r²SCAN ΔSCF gives a Zn-on-Al substitution neighboring a C-on-N substitution in aluminum nitride (charge 0, atom: Al with 3 N at 1.87 to 1.92 Å and 1 C at 1.94 Å, 1.9 Å from the defect) (remark: such values missed their lab check, which had only other elements; the ground state's spin is unsure) a core-level Al 2p binding-energy shift (relative to the perfect crystal) of -0.43 eV, an initial-state part of the Al 2p shift (relative to the perfect crystal) of -0.27 eV and a final-state (screening) part of the Al 2p shift (relative to the perfect crystal) of -0.16 eV.
r²SCAN with semicore states gives an O atom (bonded to 3 In at 2.07 to 2.20 Å) in amorphous In-Zn oxide (In:Zn = 5:1) (defect-free, quenched sample 7) (remark: such values missed their lab check; a learned potential made the glass; the sign means little, as η is near 1) a quadrupole coupling C_Q of ¹⁷O of 3.28 MHz.
transition-state theory with Eckart tunneling on PW6B95-D3(BJ)//ωB97X-D3(BJ) predicts that the bimolecular gas-phase exchange SnCl$_4$ + SiH(CH$_3$)$_3$ → SnHCl$_3$ + SiCl(CH$_3$)$_3$ (remark: not checked against measurements) has a log10 of the rate constant in cm³ molecule⁻¹ s⁻¹ (100 °C, high-pressure limit) of -29.1, a log10 of the rate constant in cm³ molecule⁻¹ s⁻¹ (200 °C, high-pressure limit) of -26.0, a log10 of the rate constant in cm³ molecule⁻¹ s⁻¹ (300 °C, high-pressure limit) of -23.9 and a log10 of the rate constant in cm³ molecule⁻¹ s⁻¹ (400 °C, high-pressure limit) of -22.5.
RPBE on r²SCAN geometries gives Au migration by the interstitial mechanism in Ti2AlN (P63/mmc) (remark: not checked against measurements) a migration barrier (within the (001) plane) of 0.13 eV and a solution energy at the highest saddle (against bulk Au) of 1.61 eV.
rev-vdW-DF2//r²SCAN+rVV10 gives the etch step (*O)SiCl3 + HCl(g) → *OH + SiCl4(g) (HCl breaking the last Si-O back bond; once the site has reacted with 1 HCl) on (0001) face of alpha-quartz SiO$_2$ bearing 9.7 geminal silanols per square nanometer (1.44 nm² surface cell) (remark: r2SCAN+rVV10 missed its lab check on barriers; a higher saddle may lie on the way) an activation barrier (from the adsorbed state) of 2.08 eV, a transition-state energy (relative to the separated reactants) of 1.75 eV and a reverse barrier (from the adsorbed products) of 2.31 eV.
DD-PBE0 on HSE06 geometries gives a Hf-on-Al substitution neighboring a Ga-on-Al substitution in alpha-alumina (charge 0, spin 1/2, about C3 symmetry, nucleus: Al with 6 O at 1.80 to 2.00 Å, 3.79 Å from the atom with the most spin, mean of 3 alike) (remark: this charge is never the stable one) a quadrupole coupling eQVzz/h of ²⁷Al of -5.06 MHz and a net spin on the atom (in its Voronoi cell) of 0.003 electrons.
DFT-r2SCAN predicts that an O vacancy defect neighboring a Si-on-La substitution in hexagonal lanthanum oxide (P$\bar{3}$m1, no. 164) (charge state +1, 4-coordinated O site, C1 but close to Cs symmetry) has a mean distance from Si to 3 O neighbours (for the defect's Si) of 1.718 Å and a net spin moment of 0 μB.
binary-encounter-Bethe (BEB) theory on G0W0 levels//ωB97X-D3(BJ) predicts that gaseous WCl5(NHMe2) (name: pentachloro(dimethylamine)tungsten) (remark: not checked against measurements) has an electron-impact ionization rate coefficient (Maxwellian electrons, kT = 2 eV) of 7.6e-16 m³/s, an electron-impact ionization rate coefficient (Maxwellian electrons, kT = 3 eV) of 6.5e-15 m³/s, an electron-impact ionization rate coefficient (Maxwellian electrons, kT = 5 eV) of 4.3e-14 m³/s and an electron-impact ionization rate coefficient (Maxwellian electrons, kT = 10 eV) of 2.2e-13 m³/s.
rev-vdW-DF2 predicts that an ordered monolayer of the phosphonic acid C18H39O3P (R-PO(OH)2 → RPO3* + H2, R = octadecyl) on adsorbate-free Au(111) surface (coverage 3.43 molecules nm⁻², 1 per surface cell) (remark: this kind of calculation missed its lab check; such tilts were far too large; without the herringbone reconstruction) has a tilt of the tails from the surface normal of 50 degrees.
DFT-r2SCAN predicts that Pd at the Mo(110)/β-Si$_3$N$_4$(0001) coincidence interface (most favorable segregation site, 1 solute per 1.05 nm², supercell with 15:2 surface cells, rotation angle 19.5°, in-plane strains in Si$_3$N$_4$ of 3.6% and 1.5%) (remark: an idealized interface, with no sites tried inside the Si3N4) has a shortest Pd-Si distance from the solute of 2.32 Å, a shortest Pd-Mo distance from the solute of 2.62 Å, a shortest Pd-N distance from the solute of 3.16 Å, a Bader charge of the Pd solute of -1.12 e and a Voronoi volume of the Pd solute of 15.8 Å³.
r²SCAN with semicore states gives an In atom (bonded to 5 O at 2.11 to 2.23 Å) in amorphous In-Ga-Zn oxide (In:Ga:Zn = 1:4:1) (defect-free, quenched sample 4) (remark: such values missed their lab check, which had only other elements; a learned potential made the glass) a quadrupole coupling C_Q of ¹¹⁵In of -166 MHz.
r²SCAN+rVV10 predicts that octafluorocyclobutane adsorbed on Si(100)-(2×1), with one NH2 and one H on each dimer, and every NH2 on the same side of the row (molecular adsorption, coverage 0.85 nm⁻²) has a net Bader charge on the adsorbate of -0.05 e and a vacuum level shift on adsorption of 0.00 eV.
r²SCAN+rVV10 gives a Cl atom (bonded to Cu of the surface) of reacted SiMe3Cl (split into C3H9Si (on Cu and O) and Cl (on Cu)) on clean Cu$_2$O(111) (areal coverage of 0.81 per square nanometer) (remark: another termination may be more stable; the surface is metastable, as it has a lower form; includes a rearrangement of the slab; other products may be lower) a bond length Cl-Cu (to the surface) of 2.10 Å and a height above the adsorbate-free surface's top heavy atom of 1.3 Å.
DFT (LDA) gives rock salt ZnO with S on 4.17% of the anion sites (stress-free, Zn48O46S2 cell) (remark: not checked against measurements) a lattice constant a of 4.250 Å.
rev-vdW-DF2 predicts that ZrSSe over SnSe$_2$ (Se, Zr and S planes from the bottom up) at the AbC AbC/AbC BcA midpoint stacking (stacking written from the bottom layer up, anion sites capitalized, lattice mismatch fully accommodated by strain) (remark: not checked against measurements) has an electrostatic potential step (vacuum above minus below) of 59.9 mV.
DFT-r2SCAN predicts that an O atom (bonded to 2 In and 2 Ga; 3.99 Å from the defect) at an O vacancy (charge 0; the missing O was bonded to 3 Ga; nearest metals Ga at 1.9 Å, Ga at 2.2 Å, Ga at 2.4 Å, Ga at 2.6 Å and Ga at 3.9 Å) in amorphous In-Ga mixed oxide with a molar In-to-Ga ratio of 1:5 (remark: not checked against measurements; a learned potential made the glass; with the core hole its sign may differ) has an initial-state O 1s binding-energy shift (relative to its element's mean in the defect-free film) of -0.30 eV and an initial-state O 1s binding-energy shift (relative to the same atom without the defect) of 0.31 eV.
r²SCAN+rVV10 gives rock salt AlN with Li on 8.33% of the cation sites and Si on 16.7% of the cation sites (stress-free, one quasi-random Al36Si8Li4N48 cell) an effective coordination number of Al of 5.8, a mean bond length of Al of 2.005 Å, an effective coordination number of Li of 5.9, a mean bond length of Li of 2.098 Å, an effective coordination number of Si of 5.6 and a mean bond length of Si of 1.913 Å.
DFT-HSE06 gives interstitial oxygen near the interface between amorphous HfO$_2$ and the underlying amorphous InGaZn$_4$O$_7$ (0.1 Å into a-InGaZn$_4$O$_7$ from interface 2, q = +2: 2 O neighbours, q = -2: 1 Ga + 1 Hf + 1 Zn neighbours) (remark: one site in one model; a metastable level; not converged with the cell's size; this method missed its lab check; includes rebonding) a vertical level above valence band of amorphous InGaZn4O7 (charge -1 to -2) of 3.29 eV, a relaxation energy after the vertical transition (charge -1 to -2) of 2.09 eV and a mass-weighted displacement ΔQ between the charge states (-1/-2) of 10.1 amu^½ Å.
DFT-HSE06 predicts that a C-on-O substitution in monoclinic zirconia (P2$_1$/c, no. 14) (O site surrounded by 3 Zr atoms averaging 2.09 Å away, m$_{tot}$(q = +5) = 1 μB, m$_{tot}$(q = +4) = 0 μB, q = +4 not in its ground-state configuration) (remark: it has rearranged away from the named sites; one charge is never the lowest (negative U)) has a transition level above valence band (+5/+4) of 2.61 eV and a transition level below conduction band (+5/+4) of 2.68 eV.
PBEsol on HSE06 geometries predicts that an Y-on-Zr substitution neighboring a N-on-O substitution in ordered Hf$_{0.5}$Zr$_{0.5}$O$_2$ (Pc, no. 7) (polar orthorhombic phase, Hf and Zr in alternate (001) planes, charge +1, spin 1/2, on the O site with 2 Hf and 1 Zr at a mean 2.11 Å, about C1 symmetry, nucleus: Y with 7 O at 2.15 to 3.02 Å and 1 N at 2.62 Å, part of the defect, 2.62 Å from the atom with the most spin) has a net spin on the atom (in its Voronoi cell) of 0.024 electrons.
DFT-r2SCAN predicts that an O atom (neighbours Zn at 1.87 Å (which has 3 O), Zn at 2.06 Å (4 O), In at 2.23 Å (5 O), In at 2.30 Å (5 O); 3.11 Å from the defect) at an O vacancy (charge +2; the missing O was bonded to 2 In and 2 Zn; nearest metals Zn at 2.3 Å, In at 2.3 Å, In at 2.4 Å, Zn at 2.9 Å and Zn at 3.2 Å) in non-crystalline In–Ga–Zn oxide with [In]:[Ga]:[Zn] = 1:1:2 (remark: such values missed their lab check; a learned potential made the glass; includes a lasting rearrangement of the glass) has a quadrupole coupling C_Q of ¹⁷O of -2.52 MHz and a field-gradient asymmetry η of 0.40.
r²SCAN ΔSCF on r²SCAN+rVV10 geometries gives a surface Zn atom (bonded to 4 O; 1.3 Å below the adsorbate-free surface's top heavy atom; Zn-O 1.93 to 2.02 Å) beside reacted SiH4 (split into SiH3 (on O) and H (on Zn)) on hydroxylated wurtzite ZnO(0001) (5.6 bridging OH/nm²) (areal coverage of 0.92 per square nanometer) (remark: its lab check passed, but had no case like this; the slab has an unscreened polarization field; other products may be lower) a final-state (screening) part of the Zn 2p3/2 shift (relative to the substrate's own line) of 0.19 eV.
DD-PBE0 on HSE06 geometries predicts that a Fe-on-Ga substitution neighboring an Al-on-Ga substitution in gallium nitride (charge 0, spin 5/2, about C1 symmetry, nucleus: Al with 4 N at 1.89 to 1.91 Å, part of the defect, 3.18 Å from the atom with the most spin) has a quadrupole coupling eQVzz/h of ²⁷Al of 0.83 MHz and a net spin on the atom (in its Voronoi cell) of 0.011 electrons.
DFT-PBEsol gives a single Al adatom on Ru(0001) under 1.5% of biaxial tension (remark: the same calculation in r2SCAN+rVV10 missed its lab check on metal adatoms) an adsorption energy from the free atom (negative if bound) of -4.634 eV.
DFT-HSE06 gives a C atom (bonded to 3 Si at 1.77 to 1.78 Å; 2.1 Å from the defect's centre; 5.7 Å into the 4H-SiC from the interface at the C face (000-1) of 4H-SiC) (the higher in binding energy of 2 such) at a Si vacancy (charge -3; spin moment 1 μB; 6.4 Å into the 4H-SiC from the interface at the C face (000-1) of 4H-SiC) in a stack of SiO$_2$/4H-SiC structure with polar interfaces (remark: one small model of the interface) an intrinsic-atomic-orbital (IAO) charge of C (ground state) of -1.18 e.
RPBE on r²SCAN geometries gives iron impurity atoms dissolved in platinum dialuminide (Fm$\bar{3}$m, no. 225) (rich limits from the elemental reference phases or the onset of spontaneous vacancy formation, neglecting secondary compound phases) (remark: the same calculation in r2SCAN missed its lab check) an equilibrium activation energy of diffusion by Al vacancies, from its most stable site (Pt-rich) of 1.67 eV and an equilibrium activation energy of diffusion by Al vacancies, from its most stable site (Al-rich) of 4.63 eV.
r²SCAN+rVV10 gives an In dangling bond (back-bonded to two P and one O) near the Al$_2$O$_3$/In-terminated InP(001) interface (0.5 Å into the InP from interface 1, the upper cation-terminated (001) face of InP against Al2O3, total charge 0, reaction: In• + HCl → In-Cl + H) (remark: one path at one site in one model; the released atom ends up bonded, not free; not checked against measurements) an energy of the initial state relative to the neutral dangling bond alone and HCl in the gas of -0.50 eV.
RPBE//r²SCAN+rVV10 predicts that the reaction O-H* + GeBr4 → O-GeBr3* + HBr (first ligand exchange) on hydroxylated m-HfO$_2$($\bar{1}$11) surface with 2.3 nm⁻² terminal and 2.3 nm⁻² bridging OH (1.31 nm² supercell) (remark: not checked against measurements; other bonds change too) has an adsorption energy before reaction (negative if bound) of 0.48 eV, a reaction energy (from the separated reactants to the separated products) of 0.60 eV, a reaction energy (from the separated reactants to the adsorbed products, before desorption) of 0.75 eV and a desorption energy of the gaseous product of -0.15 eV.
DFT-HSE06 predicts that a C-on-As substitution in ordered AlSb$_{0.5}$As$_{0.5}$ (P$\bar{4}$m2, no. 115) (atomically ordered alloy) has a distance from the C atom to its nearest neighbour, Al (charge 0) of 2.03 Å, a displacement of the C atom from the lattice site (charge 0) of 0.00 Å, a distance from the C atom to its nearest neighbour, Al (charge -1) of 2.04 Å and a displacement of the C atom from the lattice site (charge -1) of 0.00 Å.
LAK ΔSCF on r²SCAN geometries predicts that an O atom (of a hydroxyl; neighbours Zn at 2.05 Å (which has 4 O), Zn at 2.13 Å (4 O), Zn at 2.47 Å (5 O); H at 0.965 Å; 0.97 Å from the defect) at interstitial H (charge -1; as a hydroxyl; nearest metals Zn at 2.4 Å, Zn at 2.6 Å, Zn at 2.7 Å, Zn at 2.7 Å and Zn at 2.7 Å) in amorphous Ga-Zn mixed oxide with a molar Ga-to-Zn ratio of 1:5 (remark: a learned potential made the glass; metals trap two of the electrons, and in HSE06 such forms are almost never as stable as charge +1; includes a lasting rearrangement of the glass; without the cell's charged background, about 0.2 eV higher per unit of positive charge) has a core-level O 1s binding-energy shift (relative to its element's mean in the defect-free film) of 0.91 eV.
RPBE ΔSCF on r²SCAN+rVV10 geometries predicts that an N atom (in C3H8N; bonded to 2 C, and to Ti of the surface) of reacted Ti(NEtMe)4 (split into C9H24N3Ti (on Si and Ti) and C3H8N (on Ti)) on bare C54-TiSi2(001) (coverage 0.64 per nm²) (remark: not checked against measurements; the thin slab distorts; the surface is metastable, as it has a lower form; other products may be lower) has a core-level N 1s binding-energy shift (relative to N bonded to 2 C and Ti in gaseous Ti(NEtMe)4, after adding the adsorbate-free surface's work function) of -1.36 eV.
DFT-HSE06 gives interstitial O in Zn4SeS3 (P-43m) (an ordered alloy) a distance from the O atom to its nearest neighbour, S (charge +2) of 1.58 Å, a distance from the O atom to its nearest neighbour, S (charge +1) of 1.56 Å, a distance from the O atom to its nearest neighbour, S (charge 0) of 1.66 Å and a distance from the O atom to its nearest neighbour, Zn (charge -2) of 1.98 Å.